DFT results

Compound, Symmetry, Method, Result
zinc rhodium oxide, "Fd-3m, No. 227", DFT-HSE06, ε∞ 5.68; real part of the refractive index 2.38; refractive index anisotropy (Δn) 0.000; optical reflectivity at photon energies below Eg 0.167; electronic part of the polarisability (αel) 11.2 Å³ per formula unit
LiZn(CO3)(OH), "Pmn21, No. 31", DFT-r2SCAN, ε∞ 2.50; ionic dielectric constant 3.35; real part of the refractive index 1.58; refractive index anisotropy (Δn) 0.154; optical reflectivity at photon energies below Eg 0.051; electronic part of the polarisability (αel) 6.64 Å³ per formula unit
Y3BiO3, C2/m, DFT-r2SCAN, ε∞ 8.96; ionic dielectric constant 17.2; real part of the refractive index 2.99; refractive index anisotropy (Δn) 0.962; optical reflectivity at photon energies below Eg 0.249; electronic part of the polarisability (αel) 22.9 Å³ per formula unit
InScAg2S4, "I-4, No. 82", DFT-HSE06, ε∞ 5.46; real part of the refractive index 2.34; refractive index anisotropy (Δn) 0.008; optical reflectivity at photon energies below Eg 0.161; electronic part of the polarisability (αel) 27.9 Å³ per formula unit